{"formula": "IrBaP", "sg": "P213, no. 198", "xc": "DFT (r2SCAN)", "E_form [eV per atom]": -1.09}
{"formula": "ReEu2NaH6", "sg": "Fm-3m, no. 225", "xc": "DFT (r2SCAN)", "calculated energy gap [eV]": 0.48}
{"formula": "Zr3Ca2Li5N7", "sg": "R3m, no. 160", "xc": "DFT-PBEsol", "theoretical density [g/cm3]": 4.35}
{"formula": "Be2SiO4 (beryllium silicate)", "sg": "Pmn21, no. 31", "experimental value": "Be2SiO4 (phenacite, R-3): formation enthalpy = -2143 kJ/mol (298 K)", "xc": "hybrid DFT (HSE06)", "E_form [eV per atom]": -2.82}
{"formula": "La2O3Te", "sg": "Cc, no. 9", "xc": "r2SCAN+rVV10", "total magnetic moment per atom [Bohr magnetons per atom]": 0.00}
{"formula": "Al6Ba2S11", "sg": "P1, no. 1", "xc": "HSEsol", "V/N [Å³ per atom]": 22.8}
{"formula": "LuBi2O4Cl", "sg": "P4/mmm", "xc": "DFT-PBE", "shear modulus [GPa]": 34, "elastic modulus (E) [GPa]": 88}
{"formula": "Ti3Co2Ni2Be5", "sg": "C2/m", "xc": "DFT-PBEsol", "E_form [eV per atom]": -0.32}
{"formula": "TaBr4 (tantalum tetrabromide)", "sg": "C2/m, no. 12", "xc": "r2SCAN+rVV10", "V/N [Å³ per atom]": 28.6}
{"formula": "Fe2SiO4F", "sg": "C2/c, no. 15", "xc": "r2SCAN+U", "total magnetic moment per atom [Bohr magnetons per atom]": 0.00}
{"formula": "GdO(OH)", "sg": "P21/m", "xc": "DFT-PBE", "theoretical density [g/cm3]": 6.66, "atomization energy per atom [eV per atom]": 5.63}
{"formula": "Ga3Ni5Ce", "sg": "Cmcm, no. 63", "xc": "DFT (r2SCAN)", "V/N [Å³ per atom]": 14.8}
{"formula": "MgCs2H4", "sg": "I4/mmm, no. 139", "xc": "DD-RSH-CAM with spin-orbit coupling", "calculated DD-RSH-CAM direct–fundamental gap difference E_g,dir − E_g [eV]": 0.20}
{"formula": "BeCa2Si2O7", "sg": "P-421m, no. 113", "xc": "G0W0 with the Bethe-Salpeter equation (from r2SCAN)", "energy of the lowest-lying direct excitonic state at the G₀W₀+BSE level [eV]": 7.78, "calculated exciton binding energy included in the optical gap [eV]": 0.82}
{"formula": "Mn4BaGeAs2", "sg": "P4/mmm, no. 123", "xc": "DFT (r2SCAN)", "max. atomic moment [μB]": 3.95, "saturation magnetization [T]": 0.00, "FM stabilisation energy against the most favourable competing order [meV per magnetic atom]": -304}
{"formula": "Au3CsSbP", "sg": "R3m, no. 160", "xc": "hybrid DFT (HSE06)", "calculated direct gap E_g^dir [eV]": 2.02, "theoretical density [g/cm3]": 6.75}
{"formula": "LuNaO2", "sg": "C2/m, no. 12", "xc": "DFT (r2SCAN)", "total magnetic moment per atom [Bohr magnetons per atom]": 0.00}
{"formula": "RbLiSn2", "sg": "Fd-3m", "xc": "DFT (r2SCAN)", "total magnetic moment per atom [Bohr magnetons per atom]": 0.00}
{"formula": "MnCd3S4", "sg": "P-43m, no. 215", "xc": "DFT (r2SCAN)", "theoretical density [g/cm3]": 4.42, "signed distance to the hull of all other phases (positive above) [meV per atom]": 12, "atomization energy per atom [eV per atom]": 3.16}
{"formula": "VMnNaO4", "sg": "Cmcm, no. 63", "xc": "DFT (r2SCAN)", "total magnetic moment per atom [Bohr magnetons per atom]": 0.00}
{"formula": "TcCl4 (technetium tetrachloride)", "sg": "P2/c, no. 13", "experimental value": "TcCl4 (Pbca): density = 3.3 g/cm³", "xc": "r2SCAN+rVV10", "theoretical density [g/cm3]": 3.30, "signed distance to the hull of all other phases (positive above) [meV per atom]": 15, "atomization energy per atom [eV per atom]": 3.40}
{"formula": "OsO2F", "sg": "P212121", "xc": "r2SCAN+rVV10", "V/N [Å³ per atom]": 12.2}
{"formula": "PaRbSe3", "sg": "Pnma, no. 62", "xc": "hybrid DFT (HSE06)", "calculated direct gap E_g^dir [eV]": 1.73}
{"formula": "Al3P3N8", "sg": "R-3m, no. 166", "xc": "DFT-PBE", "theoretical density [g/cm3]": 3.99, "signed distance to the hull of all other phases (positive above) [meV per atom]": 156, "atomization energy per atom [eV per atom]": 5.08}
{"formula": "CrV3SiB4", "sg": "Pmmn, no. 59", "xc": "DFT-PBE", "calculated energy gap [eV]": 0.00}
{"formula": "Cu3K8O8", "sg": "P-1, no. 2", "xc": "DFT (r2SCAN)", "theoretical density [g/cm3]": 3.30, "signed distance to the hull of all other phases (positive above) [meV per atom]": 21, "atomization energy per atom [eV per atom]": 3.35}
{"formula": "Fe2NiLiO4", "sg": "I-4m2, no. 119", "xc": "DFT (r2SCAN)", "theoretical density [g/cm3]": 5.55, "atomization energy per atom [eV per atom]": 4.93, "N(E_F) [per eV per atom]": 0.215}
{"formula": "Cr2KH6", "sg": "I41/amd, no. 141", "xc": "DFT (r2SCAN)", "max. atomic moment [μB]": 2.52, "saturation magnetization [T]": 0.05, "modulus of the electron spin polarization P(E_F) [%]": 23, "FM stabilisation energy against the most favourable competing order [meV per magnetic atom]": -2}
{"formula": "CaZrF6 (calcium hexafluorozirconate)", "sg": "P21/m, no. 11", "case": "anion: F, start: crystal", "xc": "DFT (r2SCAN)", "hydrolysis energy (forming HF) [eV per H₂O]": 0.87}
{"formula": "HgHCl", "sg": "P4/nmm", "xc": "r2SCAN+D4", "theoretical density [g/cm3]": 5.57, "signed distance to the hull of all other phases (positive above) [meV per atom]": 120}
{"formula": "VTiLiO4", "sg": "Imma, no. 74", "xc": "r2SCAN+U", "max. atomic moment [μB]": 1.49, "saturation magnetization [T]": 0.00, "FM stabilisation energy against the most favourable competing order [meV per magnetic atom]": -8}
{"formula": "Co2SiO4 (cobalt(II) orthosilicate)", "sg": "I-42d, no. 122", "experimental value": "Co2SiO4 (Pnma): density = 4.63 g/cm³", "xc": "r2SCAN+U", "theoretical density [g/cm3]": 4.32, "signed distance to the hull of all other phases (positive above) [meV per atom]": 10}